Q: What does PBE+D3(BJ) give for monoclinic Al3Se2S (No. 8)?
A: The mean distance from the Al site to its 4 nearest neighbours is 2.445 Å.

Q: What does PBE give for La2LuAlO6 (Cm)?
A: The mean distance from the Al site to its 4 nearest neighbours is 1.932 Å.